[r²SCAN] InP (F-43m), Sb on P's site at the P core of the 30° Shockley partial, Burgers vector 1/6⟨112⟩, line along ⟨110⟩, glide plane (111), core structure: glide set, with its core atoms paired along the line, one defect per 16.7 Å of line: Sb nearest-neighbour distance at the dislocation core (q = 0) = 2.78 Å, q_Löwdin(Sb) at the dislocation core, defect charge q = 0 = -0.04 e, distance from the dislocation core center to the most stable site, q = 0 = 3.6 Å, excess Voronoi volume, in the undecorated dislocation core, of the lowest-energy site for defect charge 0 = 5.9 %